r²SCAN gives the point defect Ga_Hg in monoclinic Hg2As3Br [C2/c, #15] (1-in-12 replacement) a cell parameter a of 8.155 Å, a unit-cell edge length b of 9.401 Å, a c of 8.268 Å, a ⟨dNN⟩ (dopant site, 2-fold coordination) of 2.526 Å and a lattice volume change on a per-atom basis of -0.050 %.
r2SCAN+SOC predicts that the point defect V_S[0] in a sheet of Ta2CS2 (calculated in a cell of 35 atoms) (remark: doubtful) has a work function φ of 5.46 eV.
LDA gives monoclinic PdGeSe3 [C2/m, #12] a theoretical band gap of 0.62 eV.
GGA-PBEsol gives the point defect V_N[0] in antiperovskite Ca3GeN (35-atom supercell, elemental reference states) a defect formation energy of 1.27 eV.
r²SCAN predicts that TiSi3C4 [P3m1] has a cell parameter a of 3.127 Å and a c of 20.77 Å.
PET-MAD-S 1.6 (machine-learned potential) gives orthorhombic Li3BrI2 [Imm2, #44] a cell volume per atom of 29.8 A^3/atom.
PBEsol+DMFT gives hexagonal ordered Hf0.5Ti0.5N [P6_3/mmc, #194] a maximum PM-phase persistent d-shell moment of 0.000 Bohr magnetons and a maximum short-time (τ = 0) d-shell moment of 1.457 Bohr magnetons.
r²SCAN gives half-Heusler SnAuEr(110) surface (4.7 Å thick film) an average DOS within approximately ±0.2 eV of the Fermi level of 1.301 states/eV per atom, a spin polarisation of the electronic states near the Fermi level of -70.07 % and a highest spin moment of any atom of 2.727 Bohr magnetons.